First-principles data

Rh6Mo5W (Cmmm, no. 65); r²SCAN; interband part of Im ε(ω) at a photon energy of 0.5 eV: 23; interband part of Im ε(ω) at a photon energy of 0.75 eV: 28; interband part of Im ε(ω) at a photon energy of 1 eV: 38; interband part of Im ε(ω) at a photon energy of 1.25 eV: 49; interband part of Im ε(ω) at a photon energy of 1.5 eV: 54; interband part of Im ε(ω) at a photon energy of 2 eV: 41
HfZr2S6 (C2/m); r²SCAN+rVV10 shifted to the HSE06 gap; calculated excess of the optical onset over the energy gap: 0.65 eV; direct absorption edge (α = 10 μm⁻¹): 2.60 eV; α at 589 nm (direct transitions only): 0.089 per μm; ideal PCE at 0.5 μm absorber thickness (direct transitions only): 11.9 %
Mn2Li6O7 (P-1, no. 2); r²SCAN+U; average net Bader charge per Li atom: 0.89 e; average net Bader charge per Mn atom: 1.98 e; average net Bader charge per O atom: -1.33 e
ZnAu5Ag (P4/mmm, no. 123); r²SCAN; average net Bader charge per Ag atom: 0.30 e; average net Bader charge per Au atom: -0.19 e; average net Bader charge per Zn atom: 0.64 e
Ni5LaGe3 (Cmcm, no. 63); r²SCAN; width of the hyperbolic frequency range: 0.00 eV; average interband ε₂ between 800 and 2500 nm: 42
NiAg2O3 (P-3m1, no. 164); r²SCAN+U; magnetization M: 0.0 μB/atom
AmSb3O9 (Cmcm, no. 63); r²SCAN; conduction-band effective mass: 4.20 m0
Pu3InK4O12 (I4/mmm, no. 139); r²SCAN; electron effective mass in the ab plane: 23 m0; electron effective mass along c: 16 m0